Calculated properties

beta-Ga2O3 (C2/m), Li on Ga's site next to S on O's site by PBE0 (remark: Li_Ga–S_O(+4) has rearranged away from the named sites) => transition level above valence band (+4/+2) 2.67 eV
HfO2 (Pca21), interstitial Ru by r2SCAN with HSE06 band edges (remark: further charges may be stable) => transition level above valence band (+4/+3) 0.96 eV, transition level below conduction band (+4/+3) 5.13 eV, transition level above valence band (0/-2) 4.68 eV, transition level below conduction band (0/-2) 1.40 eV
BaGe2P2 (P42mc, no. 105), C incorporated on the P sublattice by HSE06 => transition level above valence band (0/-1) 0.36 eV, transition level below conduction band (0/-1) 0.89 eV
Ta9VO25 (tantalum vanadium oxide) (I-4, no. 82), O vacancy, site 8g at 0.18 0.78 0.01 by r2SCAN with HSE06 band edges (remark: further charges may be stable) => transition level above valence band (+2/+1) 3.12 eV, transition level below conduction band (+2/+1) 0.93 eV